First-principles data

compound; symmetry; method; theoretical density [g cm⁻³]; ⟨dNN⟩ [angstrom]; a [angstrom]; lattice parameter b [angstrom]; cell parameter along the c axis [angstrom]; mean nearest-neighbour distance of Ca [angstrom]
Ca3Mg3Ni4O12; Cmmm; DFT-r2SCAN; 4.250; 1.944; 5.125; 18.43; 5.128; 2.286